* wurtzite GaN [P63mc], Fe on Ga's site next to Li on Ga's site, in its lowest form at each charge: HSE06 hybrid DFT (remark: the spin is unsure; not checked against measurements) transition level above valence band (0/-1) 0.67 eV, pressure coefficient of the transition level's height above the valence band (0/-1) -4 meV/GPa, pressure coefficient of the transition level's depth below the conduction band (0/-1) 42 meV/GPa
* antipolar o-HfO2 (001) film (Pbca, freestanding, 6 cation layers thick), indexed on a 10.0 × 5.2 × 5.0 Å cell, bare, doped with 1 Al for Hf and 1 interstitial H per 52 Å² cell, dopants in the outermost cation layer: r2SCAN+rVV10 (remark: not checked against measurements) mean effective coordination number of Al 4.9, mean bond length of Al 1.861 Å, mean Bader charge of Al 2.50 e, shortest distance from Al to H 2.54 Å, mean change in the bond vectors far from the dopants 0.01 Å
* rhombohedral perovskite lanthanum aluminium oxide, Hf_Al–v_La center, charge -2, atom: Hf with 6 O at 1.97 to 2.07 Å, part of the defect: PBEsol ΔSCF on r2SCAN geometries (remark: such values missed their lab check, which had only other elements; the frozen core may make Hf's shifts 10 to 20% too large) core-level Hf 4f binding-energy shift (relative to Hf on Al's site at charge +1) -0.33 eV
* a-In-Ga-O (cation ratio In:Ga = 3:1), O atom (bonded to 4 In; 2.56 Å from the defect) at an O vacancy holding two H (charge 0; as two H on metals; the missing O was bonded to 4 In; nearest metals In at 2.2 Å, In at 2.2 Å, In at 2.2 Å, In at 2.4 Å and In at 3.7 Å): r2SCAN meta-GGA (remark: not checked against measurements; a learned potential made the glass; with the core hole its sign may differ) initial-state O 1s binding-energy shift (relative to its element's mean in the defect-free film) -0.12 eV, initial-state O 1s binding-energy shift (relative to the same atom without the defect) -0.04 eV
* gas-phase reaction NiClF + HF → NiF2 + HCl: collision-limit rate theory on ωB97M-V//ωB97X-D3(BJ) (remark: this method missed its lab check on rates; no saddle was found, and the real rate may be far lower) log10 of an upper bound on the rate constant in cm³ molecule⁻¹ s⁻¹ (100 °C, high-pressure limit) -16.1, log10 of an upper bound on the rate constant in cm³ molecule⁻¹ s⁻¹ (200 °C, high-pressure limit) -14.7, log10 of an upper bound on the rate constant in cm³ molecule⁻¹ s⁻¹ (300 °C, high-pressure limit) -13.7, log10 of an upper bound on the rate constant in cm³ molecule⁻¹ s⁻¹ (400 °C, high-pressure limit) -13.0
* InSb:Te (F-43m, N_Te = 4.5×10²⁰ cm⁻³, 3.12% of Sb sites), periodic array of neutral dopants, at the undoped r2SCAN+rVV10 lattice, no spin-orbit coupling: LAK on r2SCAN geometries (remark: not checked against measurements) shift of the valence band edge on doping (aligned at the host's cores) -0.060 eV, spectral weight kept by the valence band edge 99 %, share of the valence band edge on Te 1.5 %, shift of the conduction band edge on doping (aligned at the host's cores) -0.069 eV, spectral weight kept by the conduction band edge 99 %, share of the conduction band edge on Te 1.5 %
* the reaction CH3NH* → CH3* + NH* on Si-terminated HfSi(210) (axes b < c < a): optB88-vdW//rev-vdW-DF2 (remark: not checked against measurements) reaction energy (each species adsorbed separately) -0.74 eV
* rearranged amorphous Al2O3 with F, one impact of a neutral 50 eV Ar atom, incident along the normal, aimed at a point 0.1 Å from the highest Al atom, on a line that passes 0.84 Å from F 1.3 Å above the top and 0.10 Å from Al at the top, slab at 0 K: r2SCAN molecular dynamics (remark: not checked against measurements; one trajectory, not a mean; a learned potential made the glass) kinetic energy of the reflected Ar 1.72 eV, share of its energy that the reflected Ar keeps 3.4 %, exit angle of the reflected Ar (from the normal) 42 degrees, scattering angle of the reflected Ar (from its incident direction) 138 degrees
* interstitial H in non-crystalline In-W oxide of metal ratio In:W = 5:1, mean over samples: HISS (remark: a learned potential made the glass; the activation energy is too high, to judge by measurements on In-Ga-Zn oxides) long-range migration barrier from the deepest site (charge +1) 1.50 eV
* TaN [P-62m], dissolved Ru, rich limits set by the pure elements or spontaneous vacancies, ignoring other compounds: RPBE on r2SCAN geometries (remark: the same calculation in r2SCAN missed its lab check; may not be converged with the cell's size; this route is in doubt) equilibrium activation energy of diffusion by Ta vacancies, from its most stable site (Ta-rich) 5.34 eV, equilibrium activation energy of diffusion by Ta vacancies, from its most stable site (N-rich) 3.37 eV
* the reaction Ru(acac)2(CO)2* → Ru(CH3C(O)CHC(CH2)O)(acac)(CO)2* + H* on Ru(0001) precovered with 23.9 B per nm², 1.59 nm² cell, acac: acetylacetonate: harmonic transition-state theory on r2SCAN+rVV10//rev-vdW-DF2 (remark: the same calculation in rev-vdW-DF2 missed its lab check on clean surfaces' barriers; the surface itself rearranges; the search may have missed a lower arrangement of the layer; may be too fast, as any rise to the separated fragments isn't counted) log10 of the forward rate constant in s⁻¹ (200 °C) -0.9, log10 of the forward rate constant in s⁻¹ (300 °C) 1.4, log10 of the forward rate constant in s⁻¹ (400 °C) 3.0, log10 of the reaction probability per collision from the gas (300 °C) -2.0
* a-In-Zn-O (cation ratio In:Zn = 5:1), 13 non-hydroxyl O atoms (those within 4 Å of the defect) at interstitial H (charge +1; as a hydroxyl; nearest metals In at 2.6 Å, In at 2.7 Å, In at 2.8 Å, In at 2.9 Å and In at 3.0 Å): r2SCAN meta-GGA (remark: not checked against measurements; a learned potential made the glass; without the cell's charged background, about 0.2 eV higher per unit of positive charge) mean initial-state O 1s binding-energy shift (relative to the same atoms without the defect) 0.10 eV
* a-Ga-Zn-O (cation ratio Ga:Zn = 5:1), Ga atom (bonded to 4 O; 3.26 Å from the defect) at interstitial H (charge +1; as a hydroxyl; nearest metals Ga at 2.3 Å, Ga at 2.3 Å, Ga at 2.5 Å, Ga at 3.3 Å and Ga at 3.3 Å): HSE06 on r2SCAN geometries (remark: such values missed their lab check; a learned potential made the glass) quadrupole coupling C_Q of ⁷¹Ga -17.0 MHz
* bare α-quartz SiO2(0001), closed by siloxane bridges, band of the Si-O stretch of O bonded to Hf and Si (one mode per cell) at the reacting site after the step HfCl4 → HfCl3* + Cl*, 1.4 nm² cell: rev-vdW-DF2 (remark: the product may have lower forms) mean length of the stretching bonds 1.619 Å
* bare Au(111), ordered monolayer of the phosphonic acid C11H23O3P (R-PO(OH)2 → RPO3H* + ½ H2, R = undec-10-enyl): BEEF-vdW on rev-vdW-DF2 geometries (remark: this kind of calculation missed its lab check; without the herringbone reconstruction) packing density with the lowest energy per molecule (out of 3.43, 3.92 and 4.58) 3.43 molecules/nm²
* Mo3Al intermetallic [Pm-3n], Re diffusion via vacancies, on Mo's site, paired with a vacancy of Mo: r2SCAN meta-GGA (remark: not checked against measurements; an upper bound; activation energies built on it missed their lab check) migration barrier (along [100]) 3.56 eV, upper bound on the migration barrier (in all three dimensions) 3.90 eV, top of the highest hop in which the guest moves (above the lowest guest-vacancy pair) 2.30 eV
* amorphous In-Ga-Zn oxide (In:Ga:Zn = 1:4:1), O atom (bonded to 1 In, 2 Ga and 1 Zn; 3.63 Å from the defect) at an O vacancy (charge 0; the missing O was bonded to 1 In, 1 Ga and 1 Zn; nearest metals In at 2.3 Å, Zn at 2.3 Å, Ga at 2.6 Å, Ga at 2.6 Å and Zn at 3.2 Å): HSE06 on r2SCAN geometries (remark: such values missed their lab check; a learned potential made the glass; it may ionize in a larger cell; includes a lasting rearrangement of the glass) quadrupole coupling C_Q of ¹⁷O 3.77 MHz
* gas-phase dissociative ionization e⁻ + MgCp(OSiMe3) → Mg(OSiMe3)⁺ (rearranged) + Cp + 2 e⁻: ωB97M-V//ωB97X-D3(BJ) (remark: not checked against measurements) thermochemical threshold energy at 0 K 10.55 eV
* bare Ir(111) surface, ordered monolayer of the alcohol C10H5F17O (R-OH → RO* + ½ H2, R = 1H,1H,2H,2H-perfluorodecyl), 2.24 molecules per nm², 1 per cell: BEEF-vdW on rev-vdW-DF2 geometries (remark: not checked against measurements) work function of the uncoated surface 5.72 eV
* m-zirconium(IV) oxide, Cl_O–F_i center, charge -1, spin 1/2, on the O site with 3 Zr at a mean 2.09 Å, about C1 symmetry, nucleus: O with 4 Zr at 2.13 to 2.23 Å, 2.17 Å from the atom with the most spin: r2SCAN on HSE06 geometries quadrupole coupling eQVzz/h of ¹⁷O -0.90 MHz, net spin on the atom (in its Voronoi cell) 0.034 electrons
* SiH2I2(ads) → SiHI2(ads) + H(ads) on Si-terminated TaSi2(10-12), N(CH3)2-precovered at 3.9 nm⁻², 1.53 nm² cell: harmonic transition-state theory on RPBE//rev-vdW-DF2 (remark: an adsorbed state may be short-lived; it may split as it lands; the layer rearranges into a higher form than its reference, and a lower one may exist; the barrier may be far too high, as the top wasn't joined to the reactant; no saddle, as the path falls straight to the products; the reactant is unbound in this method, so this means little) log10 of the forward rate constant in s⁻¹ (200 °C) -5.0, log10 of the forward rate constant in s⁻¹ (300 °C) -2.0, log10 of the forward rate constant in s⁻¹ (400 °C) 0.1
* Si (elemental silicon), Ga_Si–S_Si center, charge 0, spin 1/2, about C3v symmetry: HSE06 hybrid DFT (remark: probably depends on the cell's size) net spin on all the Ga atoms 0.02 electrons, net spin on all the S atoms 0.04 electrons, net spin on all the Si atoms 0.93 electrons
* CCCHCHCO(ads) → CHCHCC(ads) + CO(ads) on Rh(100): optB88-vdW//rev-vdW-DF2 (remark: not checked against measurements) reaction energy (each species adsorbed separately) -0.50 eV
* reaction Sc(Me-amd)Cp2* + H* → Sc(Me-amd)(Cp)* + CpH* on Sc/Si-terminated ScSi(010) (axes c < a < b), Me-amd: N,N'-dimethylacetamidinate: harmonic transition-state theory on r2SCAN+rVV10//rev-vdW-DF2 (remark: the same calculation in rev-vdW-DF2 missed its lab check on barriers; an adsorbate's ring lies on the surface, and has nearly left its metal; the path may rise further; only an estimate, as no saddle converged) log10 of the forward rate constant in s⁻¹ (200 °C, per site at unit coverages) -10.3, log10 of the forward rate constant in s⁻¹ (300 °C, per site at unit coverages) -6.1, log10 of the forward rate constant in s⁻¹ (400 °C, per site at unit coverages) -3.2
* bare Mo(110) surface, ordered monolayer of the thiol C6HF5S (R-SH → RS* + ½ H2, R = pentafluorophenyl): optB88-vdW on rev-vdW-DF2 geometries (remark: not checked against measurements; a small difference, which magnifies errors) reaction energy per added molecule (on going from 3.58 to 4.09 per nm², negative if favourable) -2.7 eV
* SnF4(001), reaction Sn(HCOO)4* → Sn vacancy + Sn(HCOO)4(g) at a top Sn atom (originally bonded to 6 F), 1.65 nm² cell: r2SCAN+rVV10 (remark: not checked against measurements; a state may be metastable) desorption energy of the etch product 4.05 eV
* monoclinic hafnium(IV) oxide [P21/c], point defect Ni_i, net spin 1 μB at charge +1 and 0 μB at charge 0: r2SCAN meta-GGA (remark: a lower electronic state was found; one vibration describes it poorly; such barriers missed their lab check, and real ones can be far lower) classical capture barrier from the configuration-coordinate curves (electron capture at charge +1) 0.19 eV, Marcus capture barrier (electron capture at charge +1) 0.03 eV
* CuAl2 (copper dialuminide) [I4/mcm], self-supporting film (orientation (110), thickness 3.11 nm), 29 atomic layers, both faces Al-terminated and cut 1.35 Å above the next Al layer, with 4.9 O atoms/nm² adsorbed in an ordered layer on the top face: PBEsol on rescaled r2SCAN geometries (remark: not checked against measurements) adsorption energy per O atom (against ½ O2, negative if bound, without zero-point energy) -4.13 eV
* hexagonal lanthanum sesquioxide [P-3m1], F_O–v_O center, in its lowest form at each charge: r2SCAN meta-GGA (remark: the supercell may bias an open shell's anisotropy; not checked against measurements) lowest principal value of the elastic dipole (positive if it expands the crystal) (charge -1, Fermi level at the valence band top) 1.4 eV, middle principal value of the elastic dipole (positive if it expands the crystal) (charge -1, Fermi level at the valence band top) 6.0 eV, highest principal value of the elastic dipole (positive if it expands the crystal) (charge -1, Fermi level at the valence band top) 8.4 eV
* clean Pt(110) surface, recoil ejection of Pt from the surface, kick along the outward normal to the Pt atom, which has 7 Pt-Pt bonds to the surface and is outermost, 0.87 nm² cell at 0 K: r2SCAN molecular dynamics (remark: this method missed its lab check on differences between elements' cohesive energies; r2SCAN probably overstates the slab's magnetism; from the kinematics of one elastic head-on hit from behind, so not a sputtering threshold) minimum He ion energy to give the threshold recoil 86.2 eV, minimum Ne ion energy to give the threshold recoil 20.0 eV, minimum Ar ion energy to give the threshold recoil 12.0 eV, minimum Kr ion energy to give the threshold recoil 8.08 eV, minimum Xe ion energy to give the threshold recoil 7.06 eV, minimum electron energy to give the threshold recoil 426 keV
* gaseous GeMe2I2, name: diiododimethylgermane: binary-encounter-Bethe (BEB) theory on G0W0 levels//ωB97X-D3(BJ) (remark: not checked against measurements) electron energy at the peak of the ionization cross section 58 eV
* freestanding 1L h-BN, one impact of a neutral 25 eV Cl atom, incident along the normal, on a line that passes 0.71 Å from B at the top and 0.73 Å from N at the top, slab at 0 K, depths below the host's highest atom, negative above it: r2SCAN molecular dynamics (remark: one trajectory, not a mean) kinetic energy of the slab (at 52.8 fs) 8.03 eV, kinetic energy of the slab (at 93.8 fs) 11.26 eV, kinetic energy of the slab (at 129.8 fs) 9.72 eV, kinetic energy of the slab (at 161 fs) 12.60 eV, kinetic energy of the slab (at 241.3 fs) 10.89 eV, kinetic energy of the slab (at 283.2 fs) 10.06 eV